When a neutral vacancy on the Sb sublattice in SbVO4 [I41md] (24-atom cell, from the pure elements) is calculated with HSE (remark: doubtful: it includes the strain energy of another functional's geometry), the defect formation energy is 6.05 eV.

We ran r²SCAN on In2GaP2As [Cm] and found that its cell parameter a is 17.96 Å, its b is 4.112 Å and its unit-cell parameter c is 8.241 Å.

We ran DFT-LDA on an ultrathin sheet of InSiS3 and found that its ionisation energy is 6.08 eV.

We ran EAM (force field) on FeCo4Ni2Pd [Pm] and found that its mixing energy relative to FeCo4Pd3 and FeCo4Ni3 in the Pm structure is 12.99 meV atom⁻¹.

When a neutral vacancy on the Mg sublattice in Mg2HfGa5 [P-1] (32-atom cell, from the pure elements) is calculated with r²SCAN (remark: doubtful), the defect formation energy is -0.22 eV.

We ran PET-OMat-S+D3(BJ) (machine-learned potential) on ordered W0.2Mo0.8Se2 [Cm] and found that its bulk modulus is 55 GPa.

We ran r²SCAN on the (1 1 0) RbCrCl3 surface [C2/c] (12.0 Å film) (remark: not the ground state) and found that its γ_surf is 0.12 J/m2.

When Si substituting for As (site 2 of 4) in Ga3Al4N3As4 [Imm2] (25% Si) is calculated with r²SCAN (remark: doubtful), the DOS within ~0.4 eV of EF is 0.143 states/eV per atom.